When LaYSb (P4/nmm) is calculated with r2SCAN+rVV10, the ΔEf is -1.04 eV/atom.

When tetragonal CaCoAs2 (No. 129) is calculated with r²SCAN, the ΔEf is -0.69 eV/atom.

We ran r²SCAN on Ni4GeSi (P4mm) and found that its ΔEf is -0.35 eV/atom.

When monoclinic La6Sb3AsSe2 (No. 12) is calculated with r2SCAN+rVV10, the ΔEf is -1.84 eV/atom.

When NiCoV4O12 (P1) is calculated with r2SCAN+U, the ΔEf is -2.12 eV/atom.

We ran r²SCAN on tetragonal TaVW4Mo2 (No. 115) and found that its ΔEf is -0.10 eV/atom.

When monoclinic Ba3InAl2O8 (No. 12) is calculated with r²SCAN, the ΔEf is -2.79 eV/atom.

When CaZn3Ga2 (C2/m) is calculated with r²SCAN, the ΔEf is -0.29 eV/atom.

When monoclinic La6SnP2Te3 (No. 12) is calculated with r2SCAN+rVV10, the ΔEf is -1.74 eV/atom.

When InNbF6 (R-3m) is calculated with r²SCAN, the ΔEf is -2.98 eV/atom.

We ran r²SCAN on tetragonal CaNiAgGe (No. 129) and found that its ΔEf is -0.36 eV/atom.

We ran r2SCAN+U on orthorhombic Np2O(PO4)2 (No. 64) and found that its ΔEf is -3.08 eV/atom.

When Sc2AuGa3 (P3m1) is calculated with r²SCAN, the ΔEf is -0.73 eV/atom.

We ran r2SCAN+rVV10 on CsRbGeBr4 (I4mm) and found that its ΔEf is -1.43 eV/atom.

We ran r²SCAN on orthorhombic ZrVB2 (No. 38) and found that its ΔEf is -0.72 eV/atom.

We ran r2SCAN+rVV10 on tetragonal K2InCl4F (No. 123) and found that its ΔEf is -2.16 eV/atom.